Simulation summary

K$_{2}$Au$_{2}$TiSe$_{4}$ (C222, orthorhombic) by HSE06 -> calculated direct band gap 2.231 eV, median of the optical transition energies 5.470 eV
ordered Ga$_{0.75}$Al$_{0.25}$P (Cm, monoclinic) by r2SCAN -> calculated direct band gap 1.843 eV
Cd$_{5}$Zn$_{2}$Se$_{7}$ (R3m, rhombohedral) by mBJ -> calculated direct band gap 1.961 eV
C$_{6}$H$_{12}$O$_{2}$ (P-1, triclinic) by optB86b-vdW -> calculated direct band gap 5.259 eV
Ca$_{2}$BiTaO$_{6}$ (C2/m, monoclinic) by PBE0@PBE -> calculated direct band gap 4.444 eV
SrMg$_{2}$O$_{3}$ (Immm, orthorhombic) by SCAN0 -> calculated direct band gap 6.106 eV
K$_{2}$CP$_{2}$ (I4/mmm, tetragonal) by DD-r2SCANH -> calculated direct band gap 3.445 eV
SrNb$_{2}$Se$_{6}$ (P-31m, trigonal) by r2SCAN -> calculated direct band gap 0.908 eV
CaGa2Te4 (P-42m) by r2SCAN -> calculated direct band gap 0.984 eV
Hf2Zr2S7Se (P3m1) by HSE06+D3 -> calculated direct band gap 1.853 eV, m$_{h}$* (harmonic average over directions) 0.326 m0
BiSeO (I4/mmm, tetragonal) by rSCAN -> calculated direct band gap 0.818 eV
Ta4Ir5P5 (I-4) by HSE06 -> calculated direct band gap 1.745 eV